Formula; System; Method; Result
intermediate of the gas-phase ligand exchange Nb(N(CH3)2)5 + AlH3 → NbH(N(CH3)2)4 + AlH2(N(CH3)2); S = 0, new bonds formed and old bonds not yet broken; ωB97X-D3(BJ); "Nb-N distance (bond that the reaction breaks) 2.36 Å; Nb-N Mayer bond order (bond that the reaction breaks) 0.35; Al-H distance (bond that the reaction breaks) 1.67 Å; Al-H Mayer bond order (bond that the reaction breaks) 0.55; Nb-H distance (bond that the reaction forms) 2.00 Å; Nb-H Mayer bond order (bond that the reaction forms) 0.35"
gaseous Nb(NtBu)Br; name: bromo(tert-butylimido)niobium; ωB97X-D3(BJ); "Nb-N distance 1.730 Å; Nb-Br distance 2.470 Å; Br-Nb-N angle 117 degrees"
gas-phase silylation reaction Nb(N(CH3)2)5 + SiH4 → Nb(N(CH3)2)4(SiH3) + HN(CH3)2; -; ωB97X-D3(BJ); "Nb-N distance (reacting bond in the first reactant) 2.03 Å; Nb-N Mayer bond order (reacting bond in the first reactant) 0.93; Hirshfeld charge on the Nb in the first reactant 0.85 e; H-Si distance (reacting bond in the second reactant) 1.48 Å; H-Si Mayer bond order (reacting bond in the second reactant) 0.96"
gaseous Nb(NtBu)F3; name: (tert-butylimido)trifluoroniobium; ωB97X-D3(BJ); "Nb-N distance 1.721 Å; Nb-F distance (center to ligand) 1.879 Å; smallest F-Nb-F angle 111 degrees; largest F-Nb-F angle 112 degrees; F-Nb-N angle 107 degrees"